Simulation summary

crystal & symmetry & functional & density [g/cm³] & mean distance to the nearest neighbour [Å] & lattice constant a [Å] & lattice constant c [Å] & mean distance from the P site to its 12 nearest neighbours [Å] \\
\hline
LiSr$_{2}$PO & No. 123 & DFT-HSE06 & 3.738 & 2.462 & 4.984 & 4.098 & 3.326 \\